DFT results

formula; space group; system; theory; result
cubic K2LaRuO6; Fm-3m; -; DFT (PBEsol); "density of states within about 0.2 eV of the Fermi level 0.447 states/eV per atom; shear modulus (Hill average) 45.10 GPa; Young's modulus (Hill average) 119.6 GPa; elastic constant C11 244.2 GPa; elastic constant C12 49.59 GPa; elastic constant C44 25.39 GPa"
PdTe2; P-3m1; +0.75% shear strain between [0001] and [1-100]; AM05; "density of states within about 0.2 eV of the Fermi level 0.506 states/eV per atom; energy relative to the unstrained cell 0.059 meV/atom; shear stress 0.156 GPa"